Within r²SCAN, molybdenum dinitride [P63/mmc] is found to have an enthalpy of formation of -0.39 eV atom⁻¹.
Within r²SCAN, copper(II) oxide [P42/mmc] is found to have an enthalpy of formation of -0.77 eV atom⁻¹. As measured, CuO (C2/c) has a formation enthalpy of -157 kJ/mol (298 K).
MnScInAlO6 [P31m] was studied in r²SCAN, where its enthalpy of formation equals -2.76 eV atom⁻¹.
SrBiNbO5 [P-1] was studied in r²SCAN, where its enthalpy of formation equals -2.59 eV atom⁻¹.
Ba2CaMnSe4 [P21/m] was studied in r²SCAN, where its enthalpy of formation equals -1.94 eV atom⁻¹.
Within r²SCAN, CsLiMgH4 [P21] is found to have an enthalpy of formation of -0.34 eV atom⁻¹.
Within r2SCAN+U, NiPd2O5 [Cc] is found to have an enthalpy of formation of -0.68 eV atom⁻¹.
Ac4Mn3PdO12 [R-3] was studied in r2SCAN+U, where its enthalpy of formation equals -2.82 eV atom⁻¹.
Within HSE06, orthorhombic CsFeO2 is found to have an enthalpy of formation of -1.74 eV atom⁻¹.
ErYO2(SeO4) [I41/a] was studied in r2SCAN+rVV10, where its enthalpy of formation equals -2.65 eV atom⁻¹.
Within r²SCAN, Ru34AlO2 [P-3m1] is found to have an enthalpy of formation of -0.22 eV atom⁻¹.
Within r²SCAN, ScZr4Ti3Fe16 [R3m] is found to have an enthalpy of formation of -0.21 eV atom⁻¹.